trigonal ordered NbSe1.75S0.25 (P3m1, trigonal)
functional: HSE06+D3(BJ)
formation enthalpy: -0.96 eV per atom

cubic ordered V3As0.25P0.75 (Fm-3, cubic)
functional: SevenNet-0 (machine-learned potential)
formation enthalpy: -0.56 eV per atom